Simulation summary

* gallium nitride, zinc–iron defect pair (Zn_Ga–Fe_Ga), charge 0, spin 2, about C1 symmetry, nucleus: Ga with 4 N at 1.94 to 1.97 Å, 3.21 Å from the atom with the most spin: DD-PBE0 on HSE06 geometries e²qQ/h for ⁶⁹Ga 9.26 MHz, atomic spin population (Voronoi partitioning) 0.012 electrons
* β-gallium(III) oxide (No. 12), sulfur–indium defect pair (S_O–In_Ga), charge +1, spin 1/2, on the O site with 3 Ga at a mean 1.91 Å and the Ga site with 6 O at a mean 2.00 Å, about C1 symmetry, nucleus: Ga with 3 O at 1.81 to 1.83 Å and 1 S at 2.23 Å, 2.23 Å from the atom with the most spin: PBEsol on HSE06 geometries (remark: this charge is never the stable one) e²qQ/h for ⁶⁹Ga 28.3 MHz, atomic spin population (Voronoi partitioning) 0.003 electrons